First-principles data

Formula  Space group  System  Functional  Calculated VBM–CBM gap [eV]
Rb$_2$GeBr$_2$I$_2$  I4/mmm  (001)-plane biaxial strain: -2%  HSE06  1.58